Simulation summary

VCoP (Pnma)
functional: r2SCAN meta-GGA
total magnetic moment per atom: 0.0 Bohr magnetons per atom

Hf$_{2}$ZrN (Cmmm)
functional: r2SCAN meta-GGA
Δa/a$_{0}$ in percent at a ΔV/V$_{0}$ of 1%: 0.38
percent change in lattice parameter b per 1% change in volume: 0.34
axial strain ε$_{c}$ (%) at a volume strain of 1%: 0.28

MgSnSb$_{2}$ (I-42d), negative charge carriers (e⁻)
functional: HSE06+SOC
thermoelectric power (TEP) at 900 K with doping of 1e+18 per cubic centimetre: -566 uV/K
thermoelectric power (TEP) at 900 K with doping of 1e+19 per cubic centimetre: -395 uV/K
thermoelectric power (TEP) at 900 K with doping of 1e+20 per cubic centimetre: -236 uV/K
thermoelectric power (TEP) at 900 K with doping of 1e+21 per cubic centimetre: -103 uV/K

Na$_{5}$GaGe$_{2}$ (P2$_{1}$/m), hole transport
functional: r2SCAN+SOC
remark: The undoped crystal's own electrons and holes change the coefficient by 10 μV/K or more up to 10¹⁹ per cm³ at 600 K and up to 10²⁰ at 900 K, and the second set's often at heavier doping and lower temperature too. Those values, of which some even have their sign reversed, hang on the gap, and on giving electrons and holes the same relaxation time. r2SCAN usually makes a gap too narrow. HSE06 gives these bands a gap of 0.38 eV
thermoelectric power (TEP) at 600 K with doping of 1e+18 per cubic centimetre: -64 uV/K
thermoelectric power (TEP) at 600 K with doping of 1e+19 per cubic centimetre: 463 uV/K
thermoelectric power (TEP) at 600 K with doping of 1e+20 per cubic centimetre: 308 uV/K
thermoelectric power (TEP) at 600 K with doping of 1e+21 per cubic centimetre: 145 uV/K